Computed values

1. YZr2Al [P4/mmm, No. 123]: DFT (LDA) density of states within about 0.2 eV of the Fermi level 0.845 states/eV per atom
2. FrBiBr6 [R-3]: DFT-r2SCAN formation energy -0.95 eV per atom
3. ordered Mg1.5Zn0.5PtSi [P3m1, No. 156]: r2SCAN+rVV10 density of states within about 0.2 eV of the Fermi level 0.255 states/eV per atom
4. CaN2Cl2 [C2/m, No. 12]: vdW-DF3-opt2 mean electron effective mass 2.08 electron masses
5. ordered HgS0.25Se0.25Te0.5 [Amm2, No. 38]: Stillinger-Weber (force field) volume 30.0 Å³ per atom
6. ordered Y2Hf0.5Zr0.5N3 [C2/m, No. 12], under biaxial strain of -3.6% in the (001) plane, other dimensions fixed: PET-MAD-S 1.6 (machine-learned potential) lowest optical phonon at the zone centre (negative if imaginary) 133.0 cm⁻¹
7. CsRbLi2HfSe4 [P2, No. 3]: r2SCAN+rVV10+SOC (remark: doubtful: it includes the strain energy of another functional's geometry) formation energy -1.52 eV per atom
8. Ta5Au [C2/m, No. 12]: r2SCAN+rVV10 volume 17.7 Å³ per atom
9. RhPt5 [C2/m, No. 12], uniaxially strained by +3.6% along [100]: optB88-vdW volume 15.7 Å³ per atom
10. Mg2Hg4Se5S [Cm, No. 8], ε_biax = -0.75% in the (100) plane: DFT-HSE06 lowest optical phonon at the zone centre (negative if imaginary) 25.98 cm⁻¹
11. Be3Mg3S5Te [P3m1, No. 156]: r2SCAN0 calculated band gap 3.44 eV
12. Ta2O5 (tantalum pentoxide) [Cmmm, No. 65], ε_biax = +1.2% in the (100) plane: DFT-PBEsol energy relative to the unstrained cell 5.994 meV/atom, mean in-plane stress, positive in tension 5.728 GPa